{"compound": "NbZr₃C₂N₂", "space_group": "R-3m", "system": "Mo_Nb, 1 in 4", "method": "r²SCAN", "energy of substitution [eV]": 1.5}
{"compound": "Li₂GeZrSe₄", "space_group": "P2/m", "system": "Cl_Se (next to 1 Ge, 3 Li and 2 Zr), 1 in 16", "method": "HSE06", "remark": "doubtful: it includes the strain energy of another functional's geometry", "energy of substitution [eV]": -0.1}
{"compound": "TaSrNO₂", "space_group": "I4cm", "system": "La_Sr, 1 in 8", "method": "PET-MAD-S 1.6 (machine-learned potential)", "energy of substitution [eV]": -0.5}
{"compound": "A15 Nb3Si", "space_group": "Pm-3n", "system": "Cu substituting for Nb, 1 in 24", "method": "PET-MAD-S 1.6 (machine-learned potential)", "energy of substitution [eV]": 0.9}
{"compound": "Sr2MgIn3Al4", "space_group": "P-4m2", "system": "Ga substituting for Al (site 1 of 3), 1 in 16", "method": "r2SCAN+rVV10", "energy of substitution [eV]": -0.2}
{"compound": "ZrSiS", "space_group": "P4/nmm", "system": "Sb_Si, 1 in 8", "method": "PET-OMat-S (machine-learned potential)", "energy of substitution [eV]": 1.3}
{"compound": "W₃TaS₅Se₃", "space_group": "P3m1", "system": "Sb_W (site 1 of 3), 1 in 9", "method": "MACE-MPA-0 (machine-learned potential)", "remark": "doubtful: it includes the strain energy of another functional's geometry", "energy of substitution [eV]": 4.5}
{"compound": "ZnPt₃Sr₂Ge₄", "space_group": "C222", "system": "Si_Ge (site 3 of 3), 1 in 12", "method": "optB88-vdW", "remark": "doubtful: it includes the strain energy of another functional's geometry", "energy of substitution [eV]": -0.2}
{"compound": "NiFe₃", "space_group": "I4/mmm", "system": "Cu_Fe (site 1 of 2), 1 in 27", "method": "SevenNet-0 (machine-learned potential)", "energy of substitution [eV]": 0.5}
{"compound": "trigonal NbLiO₃", "system": "Lu_Nb, 1 in 8", "method": "r2SCAN+rVV10", "remark": "doubtful: it includes the strain energy of another functional's geometry", "energy of substitution [eV]": 3.7}
{"compound": "Cu₂Yb", "space_group": "P6₃/mmc", "system": "Pd_Cu (site 1 of 2), 1 in 24", "method": "r²SCAN", "remark": "doubtful", "energy of substitution [eV]": -1.1}
{"compound": "ordered Al₀.₅Ga₀.₅", "space_group": "Amm2", "system": "Cd_Al (next to 8 Al and 2 Ga), 1 in 15", "method": "LDA", "remark": "doubtful: it includes the strain energy of another functional's geometry", "energy of substitution [eV]": 0.3}
{"compound": "VRb₂As₂", "space_group": "Ibam", "system": "Bi_V, 1 in 6", "method": "r2SCAN+rVV10", "remark": "doubtful: it includes the strain energy of another functional's geometry", "energy of substitution [eV]": 1.4}
{"compound": "AlNb₂C MAX phase", "space_group": "P6₃/mmc", "system": "Au_Nb, 1 in 16", "method": "r2SCAN+rVV10", "energy of substitution [eV]": 3.1}
{"compound": "triclinic W₂La₂O₉", "system": "Hf_W (5-fold site), 1 in 4", "method": "HSE06", "remark": "doubtful: two programs disagree under PBEsol", "energy of substitution [eV]": 1.4}
{"compound": "GaZnCu₆", "space_group": "P-6m2", "system": "Au_Cu (site 1 of 2), 1 in 18", "method": "optB86b-vdW", "remark": "doubtful: it includes the strain energy of another functional's geometry", "energy of substitution [eV]": 0.0}
{"compound": "TiPd2", "space_group": "I4/mmm", "system": "Sb substituting for Pd, 1 in 18", "method": "PET-OMAD-S (machine-learned potential)", "energy of substitution [eV]": -0.1}
{"compound": "ZnCu₂SiS₂Te₂", "space_group": "Fmm2", "system": "Bi_Te, 1 in 8", "method": "SevenNet-0 (machine-learned potential)", "energy of substitution [eV]": 0.8}
{"compound": "Ru₄VSc₃", "space_group": "P4/mmm", "system": "La_Sc (14-fold site), 1 in 12", "method": "GGA-PBEsol", "remark": "doubtful", "energy of substitution [eV]": 1.8}
{"compound": "Sr2Au3CuGa4", "space_group": "C222", "system": "Ge substituting for Ga (site 1 of 3), 1 in 12", "method": "HSE06", "remark": "doubtful: it includes the strain energy of another functional's geometry", "energy of substitution [eV]": 0.3}
{"compound": "Al₂Ta₃Zr₃C₄", "space_group": "P3m1", "system": "Ge_Al (next to 6 Al, 3 Ta and 3 Zr), 1 in 6", "method": "HSE06", "energy of substitution [eV]": -0.3}
{"compound": "Ti2IrPtCu2Al2", "space_group": "P-4m2", "system": "Pb substituting for Al, 1 in 8", "method": "r²SCAN", "energy of substitution [eV]": 2.2}
{"compound": "Hf2Zr3Se10", "space_group": "P-1", "system": "S substituting for Se (site 3 of 5), 1 in 20", "method": "PET-OMAD-S+D3(BJ) (machine-learned potential)", "energy of substitution [eV]": -0.6}
{"compound": "ordered Hg₀.₂₅Zn₀.₇₅Te", "space_group": "Pmn2₁", "system": "Ag_Hg, 1 in 4", "method": "GGA-PBEsol", "remark": "doubtful", "energy of substitution [eV]": 0.6}
{"compound": "La2Au4Ga3Al", "space_group": "C222", "system": "Zn substituting for Au (site 2 of 3), 1 in 12", "method": "GGA-PBEsol", "energy of substitution [eV]": 0.4}
{"compound": "Ni₃TiSi₈", "space_group": "R-3m", "system": "Co_Ni (site 2 of 2), 1 in 12", "method": "optB88-vdW", "remark": "doubtful: it includes the strain energy of another functional's geometry", "energy of substitution [eV]": -0.7}
{"compound": "PtZrSi₂", "space_group": "Cmcm", "system": "As_Si (3-fold site), 1 in 36", "method": "SOGGA", "remark": "doubtful: it includes the strain energy of another functional's geometry", "energy of substitution [eV]": 1.0}
{"compound": "PtNiCu2", "space_group": "I4/mmm", "system": "Fe substituting for Ni, 1 in 8", "method": "r2SCAN+rVV10", "remark": "doubtful: the cells may be in different spin or electronic states, so their differences needn't come from the stated change", "energy of substitution [eV]": -0.4}
{"compound": "ordered YTe₀.₅Se₀.₅", "space_group": "P4mm", "system": "I_Te, 1 in 8", "method": "r2SCAN-L", "remark": "doubtful: it includes the strain energy of another functional's geometry", "energy of substitution [eV]": 1.1}
{"compound": "CuYAs₂", "space_group": "C2/m", "system": "Sb_As (4-fold site), 1 in 16", "method": "PET-OMat-S (machine-learned potential)", "remark": "doubtful: the cells may differ in a second way, such as a distortion that only some of them made, so their differences needn't come from the stated change", "energy of substitution [eV]": 0.8}
{"compound": "TaMn2Ge", "space_group": "P4/mmm", "system": "Pb substituting for Ta, 1 in 8", "method": "r²SCAN", "remark": "doubtful: it includes the strain energy of another functional's geometry", "energy of substitution [eV]": 4.3}
{"compound": "Pt₂RuTa", "space_group": "P4/mmm", "system": "Mo_Ta, 1 in 8", "method": "GGA-PBEsol", "energy of substitution [eV]": 1.9}